First-principles data

| Crystal | Case | Theory | Remark | Result |
|---|---|---|---|---|
| H/Ru(0001) (1 ML, fcc hollow) | Cl atom (bonded to Si; one of 2 alike) of intact adsorbed SiCl2, adsorbate coverage of 0.99 per nm² | r2SCAN+rVV10 | a bond of the surface opens | bond distance R(Cl–Si) 2.07 Å; height z (z = 0 at the top heavy atom of the adsorbate-free surface) 3.5 Å |
| bare diamond(100), with symmetric dimers (2×1) | Cl atom (in Cl3Si; bonded to Si; one of 3 alike) of reacted SiCl4 (split into Cl3Si (on C) and Cl (on C)), coverage 0.99 per nm² | r2SCAN+rVV10 | other products may be lower | bond distance R(Cl–Si) 2.04 Å; height z (z = 0 at the top heavy atom of the adsorbate-free surface) 2.3 Å |
| clean β-Si3N4(0001) surface | Cl atom (in Cl2Si; bonded to Si) of the adsorbed product of the step SiCl3* → SiCl2* + Cl* (earlier: Si2Cl6 dissociates at its bond to SiCl3; SiCl3 = trichlorosilyl), adsorbate coverage of 0.67 per nm² | r2SCAN+rVV10 | the surface is metastable, as it has a lower form; the product may have lower forms | bond distance R(Cl–Si) 2.00 Å; height z (z = 0 at the top heavy atom of the adsorbate-free surface) 1.9 Å |
| 4H-SiC slab with a bare (11-20) face | Cl atom (in ClH2Si; bonded to Si, and to Si of the surface) of reacted SiH2Cl2 (split into ClH2Si (on C and Si) and Cl (on Si)), adsorbate coverage of 0.93 per nm² | r2SCAN+rVV10 | other products may be lower | bond distance R(Cl–Si) 2.15 Å; Cl–Si(surf) bond length 2.36 Å; height z (z = 0 at the top heavy atom of the adsorbate-free surface) 1.9 Å |
| chlorine-passivated Si(100)-2×1 surface with a single Cl on every dimer atom | surface Cl atom (bonded to Si, and to Al of the adsorbate; 0.2 Å below the adsorbate-free surface's top heavy atom) beside reacted AlHMe2 (split into CH4AlCl (with Cl from the slab, on Cl) and CH3 (on Si)), adsorbate coverage of 0.85 per nm² | r2SCAN+rVV10 | other products may be lower | bond distance R(Cl–Si) 2.14 Å; interatomic distance of the Cl-Al bond (substrate to adsorbate) 2.50 Å |